Al at the Σ17 (410) symmetric tilt grain boundary ([001] tilt axis) in fcc Cu (substitutional at the most compressed Cu site, one solute per 0.79 nm²) was studied in DFT (r2SCAN) (remark: this method missed its lab check), where its segregation energy from a substitutional site in bulk Cu (negative if bound) equals 0.19 eV.